elementary step CH2NH* + * → CHNH* + H* on Ni2Al3(10-11) with Al termination / optB88-vdW//rev-vdW-DF2 (remark: the same calculation in rev-vdW-DF2 missed its lab check) / activation energy from the adsorbed reactant: 0.77 eV / transition-state energy relative to the gas-phase reactant: -1.91 eV
reaction AlH(acac)* → Al(acac)* + H* on Al-terminated NiAl(100), acac: acetylacetonate / rev-vdW-DF2 (remark: this method missed its lab check) / activation energy from the adsorbed reactant: 0.58 eV
MoOCl4(ads) → MoOCl3(ads) + Cl(ads) on Si-terminated tetragonal MoSi2(112), CH3-precovered at 6.5 nm⁻², in-plane cell area 1.24 nm² / optB88-vdW//rev-vdW-DF2 (remark: the same calculation in rev-vdW-DF2 missed its lab check on clean surfaces' barriers; the surface itself rearranges; the layer rearranges into a higher form than its reference, and a lower one may exist; an adsorbed state may be short-lived; the layer has a lower arrangement that the search missed; the barrier may be too high, as the path starts above the reactants' lowest state; may include a further rebuilding of the surface) / activation energy from the adsorbed reactant: 0.65 eV
surface reaction Mo(NH3)(CO)5(ads) → Mo(NH2)(CO)5(ads) + H(ads) on the Mo/N-terminated (001) plane of β-Mo2N / rev-vdW-DF2 (remark: this method missed its lab check; only an estimate, as no saddle converged) / activation energy from the adsorbed reactant: 2.28 eV
reaction Pt(CH2CHCH2)2* → Pt(CH2CHCH2)* + CH2CHCH2* on Si-terminated PtSi(011) (axes b < a < c) precovered with 5.7 I per nm², in-plane cell area 1.58 nm² / optB88-vdW//rev-vdW-DF2 (remark: the same calculation in rev-vdW-DF2 missed its lab check on clean surfaces' barriers; the surface itself rearranges; the layer rearranges into a higher form than its reference, and a lower one may exist; an adsorbed state may be short-lived) / activation energy from the adsorbed reactant: 0.21 eV
CH2OH* → CH2* + OH* on Ir(100) / optB88-vdW//rev-vdW-DF2 (remark: the same calculation in rev-vdW-DF2 missed its lab check) / activation energy from the adsorbed reactant: 0.61 eV
dissociation of adsorbed MoO2Cl2 into adsorbed MoO2Cl and adsorbed Cl on the Si-terminated (110) surface of Mo3Si precovered with 7.4 Cl per nm², in-plane cell area 1.35 nm² / r2SCAN+rVV10//rev-vdW-DF2 (remark: the same calculation in rev-vdW-DF2 missed its lab check on clean surfaces' barriers; the layer rearranges into a higher form than its reference, and a lower one may exist; the barrier may be too high, as the path starts above the reactants' lowest state; the saddle is mainly another motion than the bond's breaking) / activation energy from the adsorbed reactant: 1.68 eV
(CH3)2NNH2* → N(CH3)2* + NH2* on CO-precovered Ru(0001) (9.8 CO/nm²), in-plane cell area 1.02 nm² / rev-vdW-DF2 (remark: this method missed its lab check on clean surfaces' barriers; the layer rearranges into a higher form than its reference, and a lower one may exist) / activation energy from the adsorbed reactant: 1.09 eV / ΔE_a,app (covered − clean), with gas-phase reference states: 1.02 eV
step Mo((CH3)3CN)2(N(CH3)2)2* ⟶ Mo((CH3)3CN)2(N(CH3)2)* + N(CH3)2* over Mo(321) bearing 5.4 × 10¹⁴ CO cm⁻², in-plane cell area 1.67 nm² / rev-vdW-DF2 (remark: this method missed its lab check on clean surfaces' barriers; the barrier may be far too high, as the path may not begin at the reactant's lowest pose) / activation energy from the adsorbed reactant: 0.56 eV / transition-state energy relative to the gas-phase reactant: -2.73 eV / ΔE_a,app (covered − clean), with gas-phase reference states: 1.70 eV
Hf(NH3)F2(ads) → HfF2(ads) + NH3(ads) on mixed-terminated (Hf/N) HfN(100) / optB88-vdW//rev-vdW-DF2 (remark: the same calculation in rev-vdW-DF2 missed its lab check) / activation energy from the adsorbed reactant: 0.91 eV
the reaction Co(iPr-amd)2* → Co(CH3CH(CH3)NC(CH2)NCH(CH3)CH3)(iPr-amd)* + H* on Si-terminated CoSi2(111) precovered with 2.0 N(CH3)2 per nm², 1.49 nm² cell, iPr-amd: N,N'-diisopropylacetamidinate / rev-vdW-DF2 (remark: this method missed its lab check on clean surfaces' barriers) / activation energy from the adsorbed reactant: 1.10 eV / transition-state energy relative to the gas-phase reactant: -0.27 eV
the reaction Si2Cl6* → 2 SiCl3* on Si-terminated TaSi2(10-12) precovered with 6.5 Br per nm², 1.53 nm² cell / rev-vdW-DF2 (remark: this method missed its lab check on clean surfaces' barriers; the surface itself rearranges; the layer rearranges into a higher form than its reference, and a lower one may exist; further bonds break past the saddle) / activation energy from the adsorbed reactant: 3.17 eV / transition-state energy relative to the gas-phase reactant: 2.72 eV / ΔE_a,app (covered − clean), with gas-phase reference states: 2.63 eV
PH3* → PH2* + H* step on a η2-CuAl(001) slab with Al/Cu termination, Miller indices referred to axes b < c < a / RPBE//rev-vdW-DF2 / activation energy from the adsorbed reactant: 0.58 eV / transition-state energy relative to the gas-phase reactant: 0.31 eV
SiBr3CH3* → SiBr3* + CH3* on the Si-terminated TiSi(210) surface (b < c < a) / optB88-vdW//rev-vdW-DF2 (remark: the same calculation in rev-vdW-DF2 missed its lab check; only an estimate, as no saddle converged) / activation energy from the adsorbed reactant: 0.70 eV / transition-state energy relative to the gas-phase reactant: -0.17 eV
the reaction Ta(CH3)2(NH)Cl2* → Ta(CH3)(NH)Cl2* + CH3* on N-terminated ε-TaN(10-11) / r2SCAN+rVV10//rev-vdW-DF2 (remark: the same calculation in rev-vdW-DF2 missed its lab check) / activation energy from the adsorbed reactant: 0.76 eV
reaction Rh(hfac)(CO)2* → Rh(CO)2* + hfac* on Rh(111) precovered with 10.2 Si per nm², 1.57 nm² cell, hfac: hexafluoroacetylacetonate / r2SCAN+rVV10//rev-vdW-DF2 (remark: the same calculation in rev-vdW-DF2 missed its lab check on clean surfaces' barriers; the surface itself rearranges; the slab's lower magnetic state isn't used) / activation energy from the adsorbed reactant: 0.27 eV
reaction HF* → F* + H* on Si-terminated tetragonal WSi2(112) precovered with 16.9 F per nm², in-plane cell area 1.24 nm² / r2SCAN+rVV10//rev-vdW-DF2 (remark: the same calculation in rev-vdW-DF2 missed its lab check on clean surfaces' barriers; the surface itself rearranges; the layer has a lower arrangement that the search missed; may include a further rebuilding of the surface) / activation energy from the adsorbed reactant: 0.69 eV
decomposition of SiH4* to SiH3* + H* over Co/Si-terminated CoSi(100) in the presence of coadsorbed CH2CHCH2 (3.4 nm⁻²), in-plane cell area 1.17 nm² / r2SCAN+rVV10//rev-vdW-DF2 (remark: the same calculation in rev-vdW-DF2 missed its lab check on clean surfaces' barriers; the layer rearranges into a higher form than its reference, and a lower one may exist; it may split as it lands; the slab's lower magnetic state isn't used) / activation energy from the adsorbed reactant: 0.18 eV
Co(CO)2(NO)* → Co(CO)(NO)* + CO* on Co(0001) / RPBE//rev-vdW-DF2 (remark: a ligand is bound by another atom than usual) / activation energy from the adsorbed reactant: 0.43 eV
bond scission of adsorbed N2H4 that gives NH2NH* and H* on platinum (111) / rev-vdW-DF2 (remark: this method missed its lab check) / activation energy from the adsorbed reactant: 0.79 eV / transition-state energy relative to the gas-phase reactant: -0.75 eV
reaction Hf(CH3O)(MeCp)(CH3)* → Hf(MeCp)(CH3)* + CH3O* on Si-terminated HfSi(210) (axes b < c < a) / RPBE//rev-vdW-DF2 / activation energy from the adsorbed reactant: 1.34 eV
the reaction CHNC(CH3)NC* → CH3C(N)NC* + CH* on Al/Ru-terminated RuAl(110) / optB88-vdW//rev-vdW-DF2 (remark: the same calculation in rev-vdW-DF2 missed its lab check) / activation energy from the adsorbed reactant: 1.13 eV
SiH3OCH3(ads) → CH3O(ads) + SiH3(ads) on ZrSi2(021) (Si termination, axis order c < a < b) / rev-vdW-DF2 (remark: this method missed its lab check) / activation energy from the adsorbed reactant: 0.22 eV / transition-state energy relative to the gas-phase reactant: -0.68 eV
the reaction SiH4* → SiH3* + H* on Ru/Si-terminated CsCl-type RuSi(110) precovered with 8.2 Cl per nm², 0.97 nm² cell / RPBE//rev-vdW-DF2 (remark: the surface itself rearranges; the layer has a lower arrangement that the search missed; the layer rearranges into a higher form than its reference, and a lower one may exist; the search may have missed a lower arrangement of the layer; the reactant is unbound in this method, so this means little) / activation energy from the adsorbed reactant: 0.41 eV
H elimination from adsorbed SiH2Cl2 to adsorbed SiHCl2 on Si-terminated RhSi(011) (MnP-type, lattice axes b < a < c) carrying 8.8 Cl/nm², in-plane cell area 1.58 nm² / RPBE//rev-vdW-DF2 (remark: the reactant is unbound in this method, so this means little) / activation energy from the adsorbed reactant: 1.93 eV
reaction Ni(Me-amd)2* → Ni(CH3NC(CH3)NCH2)(Me-amd)* + H* on Ni/Si-terminated NiSi(111) precovered with 3.9 CH3 per nm², 1.54 nm² cell, Me-amd: N,N'-dimethylacetamidinate / optB88-vdW//rev-vdW-DF2 (remark: the same calculation in rev-vdW-DF2 missed its lab check on clean surfaces' barriers; the layer rearranges into a higher form than its reference, and a lower one may exist) / activation energy from the adsorbed reactant: 1.09 eV / transition-state energy relative to the gas-phase reactant: -2.30 eV / ΔE_a,app (covered − clean), with gas-phase reference states: 1.24 eV
cyclo[CH(SiCl)CHCHCHCH]* -> (Cp)* + SiCl* on Si-terminated Mo5Si3(110) / RPBE//rev-vdW-DF2 / activation energy from the adsorbed reactant: 0.87 eV
the reaction SiH3CH3* → SiH2CH3* + H* on Si-terminated NiSi2(111) precovered with 1.7 PF3 per nm², 1.15 nm² cell / optB88-vdW//rev-vdW-DF2 (remark: the same calculation in rev-vdW-DF2 missed its lab check on clean surfaces' barriers) / activation energy from the adsorbed reactant: 0.90 eV / transition-state energy relative to the gas-phase reactant: 0.48 eV / ΔE_a,app (covered − clean), with gas-phase reference states: 0.01 eV
the reaction Cu(CF3C(O)CC(CF3)O)(cod)* → Cu(cod)* + CF3C(O)CC(CF3)O* on Al/Cu-terminated θ-CuAl2(101), cod: 1,5-cyclooctadiene / RPBE//rev-vdW-DF2 (remark: the saddle has no imaginary mode on a rigid slab) / activation energy from the adsorbed reactant: 0.11 eV
splitting of adsorbed dimethyl(cyclopentadienyl)aluminium into methyl(cyclopentadienyl)aluminium and CH3, all adsorbed, on the mixed Al/Ir termination of IrAl(110) / rev-vdW-DF2 (remark: this method missed its lab check; an adsorbate's ring lies on the surface, and has nearly left its metal; close to its periodic image, so may depend on the cell's size) / activation energy from the adsorbed reactant: 0.32 eV
the reaction SiH2I2* → SiH2I* + I* on Si-terminated NbSi2(10-12) precovered with 3.9 N(CH3)2 per nm², 1.53 nm² cell / RPBE//rev-vdW-DF2 (remark: an adsorbed state may be short-lived; it may split as it lands; the layer rearranges into a higher form than its reference, and a lower one may exist; only an estimate, as no saddle converged; the reactant is unbound in this method, so this means little) / activation energy from the adsorbed reactant: 2.10 eV
SiCl2CH3* → CH3* + SiCl2* on W(110) / r2SCAN+rVV10//rev-vdW-DF2 (remark: the same calculation in rev-vdW-DF2 missed its lab check; only an estimate, as no saddle converged; further bonds break past the saddle) / activation energy from the adsorbed reactant: 1.06 eV